DFT results

a fit to the RPA's screening (on r²SCAN's bands) predicts that MgIn2SnN4 (Pmn21) has an inverse range of the dielectric screening of 1.31 Å⁻¹.
a fit to the RPA's screening (on r²SCAN's bands) predicts that AsP (Cmc21) has an inverse range of the dielectric screening of 1.24 Å⁻¹.
a fit to the RPA's screening (on r²SCAN's bands) predicts that hexagonal Be₅O₂N₂ (#194) has an inverse range of the dielectric screening of 1.50 Å⁻¹.
a fit to the RPA's screening (on r²SCAN's bands) predicts that rhombohedral PbGe₄Te₅ (#160) has an inverse range of the dielectric screening of 1.18 Å⁻¹.
a fit to the RPA's screening (on r²SCAN's bands) gives zinc-blende AlP (F-43m) an inverse range of the dielectric screening of 1.21 Å⁻¹.
a fit to the RPA's screening (on r²SCAN's bands) predicts that ZnSn4Te5 (P3m1) has an inverse range of the dielectric screening of 1.15 Å⁻¹.
a fit to the RPA's screening (on r²SCAN's bands) predicts that rhombohedral ZnGaAsS (#160) has an inverse range of the dielectric screening of 1.23 Å⁻¹.
a fit to the RPA's screening (on r²SCAN's bands) gives monoclinic Ba₂Sr₂AsPH₂ (#4) an inverse range of the dielectric screening of 1.16 Å⁻¹.
a fit to the RPA's screening (on r²SCAN's bands) gives Mg7SiN6 (Ibam) an inverse range of the dielectric screening of 1.32 Å⁻¹.
a fit to the RPA's screening (on r²SCAN's bands) gives NbON (Pbca) an inverse range of the dielectric screening of 1.47 Å⁻¹.
a fit to the RPA's screening (on r²SCAN's bands) predicts that tetragonal ordered BeTe₀.₅Se₀.₅ (#122) has an inverse range of the dielectric screening of 1.24 Å⁻¹.
a fit to the RPA's screening (on r²SCAN's bands) gives orthorhombic GaVO₄ (#20) an inverse range of the dielectric screening of 1.25 Å⁻¹.